Calculated properties

| Formula | System | Theory | Remark | Result |
|---|---|---|---|---|
| molybdenum deposition on the (111) face of molybdenum via thermal ALD half-cycles of Mo(N(CH3)2)4 and SiH4 | doses: 10 Pa for 2 s then 100 Pa for 10 s, with 5 s purges | a mean-field microkinetic model on rev-vdW-DF2 (worse than guessing on published processes) | this model missed its lab check; the model has no sink for the precursor's carbon, so any that stays limits growth; saturation is unsure, as dense layers rebuild the surface; no growth of Mo, with solid SiC favoured; that may be false, as this functional puts deposition too far uphill | net Mo growth per cycle (200 °C) 0.00 atoms/nm²; net Mo growth per cycle (300 °C) 0.00 atoms/nm²; net Mo growth per cycle (400 °C) 0.00 atoms/nm² |
| thermal MoOCl4/SiH2I2 ALD of MoSi2 on tetragonal MoSi2(110) with Mo/Si termination | doses: 10 Pa for 2 s then 100 Pa for 10 s, with 5 s purges | a mean-field microkinetic model on optB88-vdW//rev-vdW-DF2 (worse than guessing on published processes) | this model missed its lab check; some by-products' volatility is assumed; no growth of MoSi2, with solid SiO2 favoured; that may be false, as this functional puts deposition too far uphill | net Mo growth per cycle (100 °C) 0.00 atoms/nm²; net Si growth per cycle (100 °C) 0.00 atoms/nm²; net Mo growth per cycle (200 °C) 0.00 atoms/nm²; net Si growth per cycle (200 °C) 0.00 atoms/nm²; net Mo growth per cycle (300 °C) 0.00 atoms/nm²; net Si growth per cycle (300 °C) 0.00 atoms/nm² |